Computed values

Ti2PdRh5 (space group I4/mmm, no. 139)
functional: PET-OMAD-S (machine-learned potential)
mean atomic volume: 13.8 A^3/atom

Cs4CdZnSn2 (space group C2/m)
functional: MACE-MPA-0 (machine-learned potential)
remark: doubtful: it relaxed to a cell whose proportions differ from the given one's by over 8%
mean atomic volume: 45.3 A^3/atom

Au4Ga3Pb3 (space group P3m1)
functional: r2SCAN meta-GGA
mean atomic volume: 23.2 A^3/atom

Xe (space group P6_3/mmc, no. 194)
functional: r²SCAN+D3(BJ)
mean atomic volume: 61.2 A^3/atom

Y3Rh2ZnAu2 (space group Ama2, no. 40)
functional: PET-MAD-S 1.6 (machine-learned potential)
mean atomic volume: 20.6 A^3/atom

C8H6Se2 (space group P2_1/c, no. 14), 6 GPa
functional: r²SCAN+D3(BJ)
mean atomic volume: 9.6 A^3/atom

Sr2PtAuZn12 (space group I4/mmm)
functional: HSE03
mean atomic volume: 20.1 A^3/atom

Ti2SnO (space group P6_3/mmc, no. 194)
functional: r2SCAN meta-GGA
mean atomic volume: 14.7 A^3/atom